At the r2SCAN level, BaSiP2O8 (C2/m) (under an applied pressure of 6 GPa) (remark: without LO-TO splitting) shows a highest Γ-point phonon frequency of 1234 cm^-1.
According to HSE06, Ti4Rh (R-3m) has a calculated energy gap of 0.00 eV.